First-principles data

According to HSE, a (100)-oriented orthorhombic Sr$_3$SeTe$_2$ surface (space group Immm, #71) (9.1-Å-thick slab) has a calculated smallest direct gap of 2.597 eV.